First-principles data

cubic lithium bismuth sulfide (LiBiS2) [Fd-3m]; G₀W₀@r²SCAN (with r²SCAN's spin-orbit coupling added); calculated smallest direct gap from G0W0 with spin-orbit coupling 2.22 eV; calculated G₀W₀+SOC gap difference Eg(direct) − Eg(fundamental) 0.33 eV